Q: What does transition-state theory on RPBE with r2SCAN+rVV10's prefactor give for a single Fe adatom at a triangular-microfacet step edge (B step) on the (111) face of Ag (remark: the same calculation in r2SCAN+rVV10 missed its lab check on barriers)?
A: The hopping rate per path for step descent at 25 °C is 270000 s⁻¹, the hopping rate per path for step descent at 100 °C is 6.9e+06 s⁻¹, the hopping rate per path for step descent at 250 °C is 2.7e+08 s⁻¹ and the hopping rate per path for step descent at 400 °C is 2.1e+09 s⁻¹.

Q: What does LDA give for wurtzite-phase AlN in which arsenic occupies 2.08% of the anion positions (stress-free Al48N47As supercell, lowest-barrier unconstrained polarization reversal pathway found in 48 f.u.) (remark: not checked against measurements)?
A: The switching barrier E_b is 89.8 meV per formula unit.

Task: estimate the binary-encounter-Bethe (BEB) theory on G0W0 levels//ωB97X-D3(BJ) result for gaseous SnHCl3 (name: trichlorohydridotin) (remark: not checked against measurements).
Answer: Maxwellian-averaged ionization rate coefficient at an electron temperature of 2 eV 2.2e-16 m³/s, Maxwellian-averaged ionization rate coefficient at an electron temperature of 3 eV 2.3e-15 m³/s, Maxwellian-averaged ionization rate coefficient at an electron temperature of 5 eV 1.8e-14 m³/s and Maxwellian-averaged ionization rate coefficient at an electron temperature of 10 eV 9.9e-14 m³/s

Task: estimate the RPBE on rescaled r2SCAN geometries result for I diffusing interstitially in dititanium nitride [P4_2/mnm] (remark: not checked against measurements; the lowest interstitial has a host atom off its site, which may take a high barrier to reach; in the undisturbed crystal it would dissolve less, bind to vacancies more strongly and perhaps move faster; the small cell strains the interstitial, raising its energy; the small cell strains the saddle, raising its energy; reaching this path from the most stable site may cost more).
Answer: E_m along [001] (no ZPE) 0.45 eV and migration energy E_m along [001] including r2SCAN ZPE 0.44 eV

Task: estimate the r2SCAN+rVV10 result for vanadium replacing Ga in ordered Ga0.5Al0.5Sb [P-4m2] (ordered alloy).
Answer: unpaired electron count at charge 0 2, unpaired electron count at charge -1 3, μ_V in the PAW sphere at defect charge state q = 0 2.15 Bohr magnetons and μ_V in the PAW sphere at defect charge state q = -1 2.47 Bohr magnetons

Q: What does HSE06 give for the S(As)-Sn(Ga) complex in zinc-blende gallium arsenide [F-43m] (lowest-energy configuration for each charge state)?
A: The ΔE^f (q = 0, hydrostatic, ΔV/V_0 = -1.5%) is 73 meV, the ΔE^f (q = 0, hydrostatic, ΔV/V_0 = +1.5%) is -75 meV, the E_f(ε) − E_f(0) for charge state q = 0, biaxial strain ε = -2% in the (001) plane, most favorable orientation is 82 meV, the E_f(ε) − E_f(0) for charge state q = 0, biaxial strain ε = +2% in the (001) plane, most favorable orientation is -140 meV, the change in defect formation energy at -1% strain under uniaxial stress along [110] for charge state 0, most favorable orientation is -15 meV and the change in defect formation energy at +1% strain under uniaxial stress along [110] for charge state 0, most favorable orientation is -73 meV.

Task: estimate the DD-PBE0 on HSE06 geometries result for the C(O)-Li(i) complex in beta-gallium oxide [C2/m] (charge 0, spin 1/2, on the O site with 4 Ga at a mean 2.01 Å, about C1 symmetry, nucleus: Ga with 5 O at 1.92 to 2.12 Å and 1 C at 2.23 Å, 2.23 Å from the atom with the most spin) (remark: this charge is never the stable one; the isotropic part lacks core polarization).
Answer: isotropic hf interaction constant a of ⁶⁹Ga 315 MHz and b(⁶⁹Ga) (axial hf term, A∥ = a + 2b) 28.7 MHz

Q: What does r2SCAN+rVV10 give for Y on Mo's site beside an adatom of H in free-standing monolayer 2H-MoS2 (remark: the same atoms are lower as another defect; such values missed their lab check)?
A: The (1+/0) thermodynamic transition level above the valence band edge is -0.10 eV, the (1+/0) thermodynamic transition level below the conduction band edge is 1.86 eV, the (+1/0) transition level referenced to vacuum is -6.26 eV, the (0/1-) thermodynamic transition level above the valence band edge is 0.85 eV, the (0/1-) thermodynamic transition level below the conduction band edge is 0.92 eV and the (0/-1) transition level referenced to vacuum is -5.31 eV.

Task: estimate the LAK with a full core hole on r2SCAN geometries result for an O atom (of a hydroxyl; neighbours Ga at 2.03 Å (which has 5 O), In at 2.26 Å (6 O), Zn at 2.38 Å (5 O); H at 0.968 Å; 0.97 Å from the defect) at interstitial H (charge +1; as a hydroxyl; nearest metals Ga at 2.5 Å, Zn at 2.7 Å, Zn at 2.7 Å, In at 2.8 Å and Zn at 2.8 Å) in a-InGaZnO4 (cooling rate 3 K/ps) (broadening = 1 eV, energy calibrated to expt. ZnO peak) (remark: not checked against measurements; a learned potential made the glass).
Answer: maximum cross-section σ_max of the 1st of 4 O K-edge absorption peaks 1.11 Mb, peak absorption cross section at the oxygen K edge (2nd peak out of 4) 1.02 Mb, photoabsorption cross-section σ at the 3rd of 4 O K-edge peaks 0.76 Mb and O K-edge XAS intensity at the top of peak 4 of 4 (as a cross section) 0.53 Mb

Task: estimate the ωB97M-V//r2SCAN+rVV10 result for the ligand transfer F* + Ga(CH3)3 → CH3* + GaF(CH3)2, which hands CH3 to a top Hf atom (originally bonded to 6 F) on (100) facet of HfF4 (cell area 1.52 nm²) (remark: not checked against measurements).
Answer: energy of the most strongly bound state found relative to the separated reactants -1.32 eV and energy of the separated products relative to the most strongly bound state found 2.24 eV

Q: What does r2SCAN+rVV10 + harmonic transition-state theory on rescaled r2SCAN geometries and vibrations give for P diffusing interstitially in iridium monosilicide [Pnma] (resting configuration: P substituting for Si, displaced Si atom pushed off its site, minimum-diffusivity direction [001]) (remark: not checked against measurements; the lowest interstitial has a host atom off its site, which may take a high barrier to reach; in the undisturbed crystal it would dissolve less, bind to vacancies more strongly and perhaps move faster; one saddle of the network is mostly a move of host atoms, with an assumed prefactor; one hop wasn't confirmed by a DFT saddle, so a barrier may be higher; most of the impurity would be trapped at vacancies, so a measured diffusivity would be lower)?
A: The log10 of the diffusion coefficient in m²/s at 100 °C is -29.8, the log10 of the diffusion coefficient in m²/s at 400 °C is -19.5, the log10 of the diffusion coefficient in m²/s at 800 °C is -14.8, the Arrhenius activation energy E_a of diffusion at 400 °C is 1.70 eV and the log10 D_0 (D_0 in m²/s, T = 400 °C) is -6.7.

Task: estimate the r2SCAN result for an O atom (bonded to 4 Zn at 1.93 to 1.99 Å) in amorphous In-Ga-Zn oxide (In:Ga:Zn = 1:1:4) (defect-free, quenched sample 6) (remark: such values missed their lab check; a learned potential made the glass).
Answer: NQCC C_Q for ¹⁷O 1.17 MHz and η_Q 0.57

Task: estimate the RPBE on r2SCAN geometries result for Ta on Al's site in TiAlN2 [I41/amd] (an ordered alloy) (remark: not checked against measurements).
Answer: heat of solution of tantalum (references: bulk Ta and bulk Al) -0.19 eV

Q: What does r2SCAN on r2SCAN+rVV10 geometries give for an O atom (in C9H22O4V; bonded to H and V; accepting 2 H bonds from O, donating an H bond to O) of the adsorbed product of the step O-H* + VO(OiPr)3 → O-V(OH)(OiPr)3* on α-cristobalite SiO2(101) with 4.9 single silanols per nm² (coverage 0.61 per nm²) (remark: the product may have lower forms)?
A: The ground-state QTAIM charge of O is -1.24 e, the QTAIM charge of O in the presence of the core hole, including the hole's charge is -0.82 e and the number of electrons gained by the adsorbate on core-hole formation from Bader analysis, which overestimates the charge transfer is 0.16.

Q: What does TASK give for a single O vacancy near where noncrystalline Al2O3 meets the (11-20) face of ZnO (z = 0.5 Å into ZnO, with z = 0 at interface 1) (remark: one site in one model; the same calculation in HSE06 missed its lab check)?
A: The (+2/0) charge transition level above the VBM of ZnO is 1.19 eV.

Q: What does r2SCAN give for an O atom (bonded to 3 In; 3.62 Å from the defect) at interstitial H (charge -1; as a hydroxyl; nearest metals In at 2.6 Å, Ga at 2.8 Å, In at 2.9 Å, Ga at 3.0 Å and In at 3.1 Å) in a-In–Ga–Zn–O with cation ratio In:Ga:Zn = 2:3:1 (remark: such values missed their lab check; a learned potential made the glass; metals trap two of the electrons, and in HSE06 such forms are almost never as stable as charge +1; includes a lasting rearrangement of the glass)?
A: The NQCC C_Q for ¹⁷O is 5.30 MHz and the η_Q is 0.26.